A Zn atom (bonded to 6 O at 2.04 to 2.46 Å) in amorphous InGaZnO4 (cooled at 3 K/ps) (defect-free, quenched sample 8) was studied in LAK on r2SCAN geometries (remark: such values missed their lab check; a learned potential made the glass), where its ⁶⁷Zn quadrupolar coupling constant C_Q equals -13.3 MHz. Within r2SCAN+rVV10, a Cl atom (in Cl3HMoO; bonded to Mo; one of 3 alike) of the adsorbed product of the step O-MoCl4* + H2O → O-MoCl3(OH)* + HCl (earlier: MoCl5 binds at O-H and loses Cl as HCl) on SiO₂(101) (α-cristobalite, single SiOH: 4.9 nm⁻²) (coverage 0.61 per nm²) (remark: the product may have lower forms) is found to have a d(Cl–Mo) of 2.28 Å and a Δz above the uppermost heavy atom of the adsorbate-free surface of 1.4 Å.